{"formula": "Ga3Sb3Sc10", "sg": "P-62m, No. 189", "xc": "DFT (PBEsol)", "bulk modulus [GPa]": 81}